Ta3GeN (Cmcm, No. 63) was studied in r2SCAN+rVV10, where its energy of formation equals -0.75 eV per atom.

Within GGA-PBEsol, Sc2ZnN (Cmcm) is found to have an energy of formation of -1.21 eV per atom.

InSbS4 (P2/m, No. 10) was studied in r2SCAN+rVV10, where its energy of formation equals -0.40 eV per atom.

Sr11LaFe6Mo6O36 (P1, No. 1) was studied in r2SCAN+U, where its energy of formation equals -2.58 eV per atom.